DFT results

We ran r2SCAN on O-deficient site (V_O) with added H close to the a-HfO2/a-InGa3Zn2O8 interface (z = 5.8 Å into amorphous HfO2, with z = 0 at interface 1) (remark: one site in one model; a lower structure may be missing; the passivant doesn't stay bonded at the defect; not checked against measurements) and found that its binding energy versus interstitial H 3.8 Å into amorphous HfO2, positive if bound, p-type limit with EF at the a-InGa3Zn2O8 VBM is -0.11 eV, its binding energy (positive if bound) relative to interstitial H 3.8 Å into the amorphous HfO2, Fermi level at mid-gap of amorphous InGa3Zn2O8 is -0.11 eV and its energy to release H to an interstitial site 3.8 Å into amorphous HfO2, Fermi level at the CBM of amorphous InGa3Zn2O8 is -0.11 eV.